Simulation summary

According to PET-OMat-S (machine-learned potential), ordered GeAs0.5P0.5 in #38 (SL with (m, n) = (1, 1)) has a cell volume per atom of 19.7 A^3/atom.
At the DFT-HSE06 level, AgCuRb4P2 in #12 (SL with (m, n) = (1, 1)) shows a mean Ag–neighbor distance (2 nearest neighbors) of 2.445 Å and a mean Cu–neighbor distance (2 nearest neighbors) of 2.259 Å.
According to PET-OMat-S (machine-learned potential), TiHfGe in #127 (SL with (m, n) = (1, 1)) has a ΔE_f of -0.58 eV per atom.
At the WC level, VRu3 in Pm-3m shows a density of electronic states g(E) within roughly 0.4 eV on either side of the Fermi level of 1.153 states/eV per atom.
At the DFT-PBEsol level, Pt2Sc3 in #164 shows an elastic stiffness constant C33 of 183.3 GPa, an elastic stiffness constant C44 of 55.93 GPa, a Hill-averaged Poisson ratio of 0.323, a v_L (polycrystal) of 4.551 km/s, a shear sound speed (polycrystalline) of 2.329 km/s and a θ_D^el of 287.0 K.
According to PET-MAD-S 1.6 (machine-learned potential), ordered RuSi0.5Ge0.5 in #166 (SL with (m, n) = (2, 2)) has a K_0 of 215 GPa.
At the PBEsol+DMFT level, RuTi in #129 shows a maximum long-time d-shell magnetic moment in the paramagnetic phase of 0.087 μ_B, a largest instantaneous d-shell magnetic moment of 1.591 μ_B and a m*/m_band of 1.161.
At the PET-OMat-S (machine-learned potential) level, Zr2TaVN2 in P4mm shows a cell volume per atom of 13.7 A^3/atom.